First-principles data

Formula	Symmetry	Case	Theory	Remark	Result
cubic GaAs	-	H–C complex (H_i–C_As), charge 0, atom: C with 1 H at 1.11 Å and 3 Ga at 2.03 to 2.04 Å, part of the defect	HSE06 ΔSCF on r²SCAN geometries	such values missed their lab check; one k-point can split like atoms by about 0.3 eV	core-level C 1s binding-energy shift (relative to C on As's site at charge -1) 0.30 eV
interstitial hydrogen in amorphous indium tin oxide (In:Sn = 9:1)	-	charge -1, H bonded to an O whose In neighbours lie at 2.05, 2.24, 2.25 Å, next O at 1.38 Å from the H	r2SCAN	a learned potential made the glass; this method's wavenumbers just missed their lab check	harmonic O-H stretch wavenumber 2302 cm-1; O-H bond length 1.038 Å; Bader charge of H 0.62 e
sinoite (Si2N2O)	-	H interstitial migration, path: the lowest for long-range travel along one line, charge -1	r2SCAN	a rival form or path lies close; not checked against measurements	migration volume (positive if pressure raises the barrier) -4.1 Å³; slope of the migration barrier with tensile biaxial strain in the (001) plane 81 meV/%; slope of the migration barrier with tensile strain under uniaxial stress along [100] 69 meV/%
rutile TiO2	-	vacancy–vacancy complex (V_Ti–V_O), charge -1, spin 1/2, about C1 symmetry, nucleus: O with 2 Ti at 1.98 to 2.01 Å, with the most spin	r²SCAN on HSE06 geometries	this charge is never the stable one; in a test radical the isotropic part was over 25% off the all-electron value	isotropic ¹⁷O hyperfine coupling a -92.3 MHz; axial ¹⁷O hyperfine coupling b (A∥ = a + 2b) -120 MHz
decomposition of surface-bound CCCHCHCHCHCHO to surface-bound CHCHCHCHCHCC and oxygen adatom on Cu(111)	-	-	rev-vdW-DF2	not checked against measurements	reaction energy (each species adsorbed separately) 0.89 eV
InGaZnO4	P2/m	vacancy–Li complex (V_In–Li_Zn), ordered cation arrangement, at the In site with 6 O nearest neighbours, mean distance 2.19 Å, net magnetization 2 μB in charge state -2 and 1 μB in charge state -3	HISS	one charge is never the lowest (negative U); the pair isn't bound at some charges; from an extrapolated curve; such barriers missed their lab check, and real ones can be far lower	classical capture barrier from the configuration-coordinate curves (hole capture at charge -3) 0.14 eV
gas-phase reaction Mo(NMe2)4 + H2O → Mo(NMe2)3(OH) + HNMe2	-	-	r²SCAN-D4//PBE0-D3(BJ)	not checked against measurements	reaction enthalpy at 298 K -5.4 kJ/mol
Si substituting for Mo at the (211) twin boundary in C11b MoSi2	-	substituting on the most open Mo site, one antisite atom per 0.85 nm²	r2SCAN	not checked against measurements	segregation energy from a substitutional site in bulk MoSi2 (negative if bound) -1.88 eV
gas-phase cleavage of the parent ion RuO2Br⁺ into the fragment ion RuO2⁺ and atomic Br	-	-	ωB97M-V//ωB97X-D3(BJ)	not checked against measurements; a ground state's spin is unsure	dissociation energy at 0 K 2.12 eV
a 5-atom Cu cluster on graphene	-	lowest form found, unreacted with the surface	PBEsol	the same calculation in r2SCAN+rVV10 missed its lab check	binding energy per atom against isolated adatoms (positive if bound) 1.63 eV; energy to detach one atom as an isolated adatom 2.17 eV; energy per atom relative to the bulk metal 1.90 eV; binding energy per atom against free atoms (positive if bound) 2.18 eV; energy to split into adsorbed clusters of 3 and 2 atoms 1.87 eV
NH2/NH-terminated β-Si3N4(0001) (6.0 NH2/nm², 6.0 NH/nm²)	-	etch step (*N)2(*NH)Si(CH3) + H2O(g) → (*N)2Si(CH3)(OH)···*NH2 (H2O adding across the Si-N back bond (to *NH)), 1.50 nm² surface cell	transition-state theory on HSE06-D3(BJ)//r²SCAN+rVV10 with a CCSD(T) cluster correction	r2SCAN+rVV10 missed its lab check on barriers	log10 of the rate of crossing the barrier in s⁻¹ (from the gas at 1 Torr, per free site, 25 °C) -29.1; log10 of the rate of crossing the barrier in s⁻¹ (from the gas at 1 Torr, per free site, 250 °C) -16.0; log10 of the rate of crossing the barrier in s⁻¹ (from the gas at 1 Torr, per free site, 600 °C) -8.9; log10 of the rate constant of crossing the barrier in s⁻¹ (from the adsorbed state, 25 °C) -25.5; log10 of the rate constant of crossing the barrier in s⁻¹ (from the adsorbed state, 250 °C) -9.4; log10 of the rate constant of crossing the barrier in s⁻¹ (from the adsorbed state, 600 °C) -0.8
monoclinic Ga2O3	-	Cr on the Ga site (Cr_Ga), charge 0, spin 3/2, on the Ga site with 6 O at a mean 2.00 Å, about Cs symmetry, nucleus: Ga with 4 O at 1.83 to 1.86 Å, 3.3 Å from the atom with the most spin	PBEsol on HSE06 geometries	-	quadrupole coupling eQVzz/h of ⁶⁹Ga 15.2 MHz; net spin on the atom (in its Voronoi cell) 0.004 electrons
AlN(10-10) surface with every top-layer Al capped by one OH and every top-layer N capped by one H	-	reaction O-H* + HfCl4 → O-HfCl3* + HCl (first ligand exchange), 0.93 nm² surface cell	ωB97M-V//r²SCAN+rVV10	not checked against measurements	adsorption energy before reaction (negative if bound) -2.60 eV
amorphous phase of In-Ga-Zn-O with 3:1:2 cation stoichiometry	-	O atom (bonded to 4 In; 2.64 Å from the defect) at interstitial H (charge -1; as H on metal; nearest metals In at 1.8 Å, In at 2.0 Å, In at 2.8 Å, In at 3.0 Å and In at 3.4 Å)	r2SCAN	such values missed their lab check; a learned potential made the glass; usually not the lowest form at this charge; includes a lasting rearrangement of the glass	quadrupole coupling C_Q of ¹⁷O -1.06 MHz; field-gradient asymmetry η 0.87
a-In-Zn-O (cation ratio In:Zn = 1:2)	-	O atom (bonded to 2 In and 3 Zn; 2.81 Å from the defect) at interstitial H (charge -1; as H on metal; nearest metals Zn at 1.5 Å, In at 2.2 Å, Zn at 2.5 Å, In at 2.6 Å and Zn at 2.8 Å)	HSE06 on r²SCAN geometries	such values missed their lab check; a learned potential made the glass; usually not the lowest form at this charge; includes a lasting rearrangement of the glass	quadrupole coupling C_Q of ¹⁷O 2.78 MHz
vacuum-separated ZrO2 (100) slab containing 8 cation planes and constructed from the non-centrosymmetric orthorhombic structure (space group Pca2_1)	-	bulk P along [001], H2O surface density of 2 per 26 Å² on each of the two faces	r²SCAN+rVV10	not checked against measurements; sensitive to the arrangement of H	magnitude of the difference between its faces' vacuum levels 0.00 eV; change in ionisation energy from the bare film (from the bulk band edge, mean of both faces) -1.49 eV